Computed values

## wurtzite GaN (space group P6₃mc, #186), defect pair of a Mn dopant on a Ga site and a F interstitial, charge -1, spin 2, about Cs symmetry, nucleus: Ga with 4 N at 1.96 to 2.01 Å and 1 F at 2.04 Å, 3.15 Å from the atom with the most spin, mean of 2 alike
r2SCAN on HSE06 geometries results
remark: the isotropic part lacks core polarization; in a test radical the isotropic part was over 25% off the all-electron value
⁶⁹Ga isotropic hyperfine coupling: 6.31 MHz
b(⁶⁹Ga) (axial hf term, A∥ = a + 2b): 0.95 MHz